Calculated properties

r2SCAN run on Hf3Zr3TiN8 (space group R-3m) finished: size of the Zr NMR quadrupolar coupling C_Q = 8.63 MHz, highest-frequency Zr NQR line = 2.45 MHz, Ti-site V_zz = 0.36 ×10²¹ V/m², asymmetry parameter η of the Ti EFG tensor = 0.00, size of the Ti NMR quadrupolar coupling C_Q = 2.16 MHz, highest-frequency Ti NQR line = 0.463 MHz
r2SCAN run on K5ReO6 (space group C2/m) finished: calculated smallest direct gap including spin–orbit coupling (SOC) = 2.75 eV
r²SCAN+rVV10 run on Ca6GaSb2 (space group P-62m, hexagonal) finished: mean atoms-in-molecules (AIM) basin volume for Ca = 17.2 Å^3, mean atoms-in-molecules (AIM) basin volume for Ga = 57.8 Å^3, mean atoms-in-molecules (AIM) basin volume for Sb = 56.5 Å^3
r2SCAN run on La3Pd4Ag2 (space group C2/m) finished: imaginary part of the interband dielectric function at 3 eV = 11, imaginary part of the interband dielectric function at 5 eV = 7.0
r2SCAN run on Nd5Co21B4 (space group P6/mmm) finished: closest Co–B contact distance = 2.06 Å, first-neighbor distance r(Co–Co) = 2.41 Å, closest Nd–Co contact distance = 2.93 Å
r2SCAN run on Y6NiRh5 (space group Cmmm, orthorhombic) finished: closest Y–Ni contact distance = 2.94 Å, closest Y–Rh contact distance = 2.95 Å
r²SCAN+U run on NaMnVO4 (space group Pnma, orthorhombic) finished: mean atoms-in-molecules (AIM) basin volume for Na = 8.3 Å^3, mean atoms-in-molecules (AIM) basin volume for Mn = 10.2 Å^3, mean atoms-in-molecules (AIM) basin volume for V = 7.5 Å^3, mean atoms-in-molecules (AIM) basin volume for O = 15.1 Å^3
r2SCAN run on Mg6PdAu (space group I4/mmm) finished: lightness (L*) = 91, CIE 1976 a* coordinate = 1, b* (CIELAB color) = 1, chroma in the CIE L*a*b* colour space = 1
r²SCAN+rVV10 run on CaCeAg2Cl8 (space group P2/m) finished: atomic volume = 26 Å³ per atom
r2SCAN run on SrPt2ZnSi2 (space group P-3m1) finished: DOS(E_F) (with SOC) = 0.28 per eV per atom
r2SCAN run on LiCu3MnSe4 (space group P-43m, cubic) finished: lightness (L*) = 50, CIE 1976 a* coordinate = -4, b* (CIELAB color) = -9, chroma in the CIE L*a*b* colour space = 10
r²SCAN+rVV10 run on K3Re2NCl10 (space group I4/mmm, tetragonal) finished: m_h* (ab plane) = 6.0 mₑ, effective hole mass along the crystallographic c axis = 23 mₑ
r²SCAN+rVV10 run on Zr2I5Cl (space group Amm2) finished: electron band mass = 1.20 mₑ
r²SCAN shifted to the HSE06 gap run on Li4Dy3TmS8 (space group R-3m, rhombohedral) (remark: 4f levels left out) finished: direct-transition absorption onset at α = 1 × 10⁴ cm⁻¹ = 3.86 eV, calculated onset energy in excess of the band gap E_g = 1.01 eV, direct-transition absorption onset at α = 10 × 10⁴ cm⁻¹ = 3.93 eV, direct absorption coefficient at 589 nm = 0.00 per μm, ideal solar conversion efficiency of a 0.5 micron thick PV cell without phonon-assisted absorption = 0.2 %
r2SCAN run on Sr5PdAu2 (space group I4/mcm, tetragonal) finished: lightness (L*) = 82, CIE 1976 a* coordinate = -2, b* (CIELAB color) = 16, chroma in the CIE L*a*b* colour space = 16
r2SCAN run on Ni6PtGa (space group P-6m2, hexagonal) finished: DOS(E_F) (with SOC) = 1.18 per eV per atom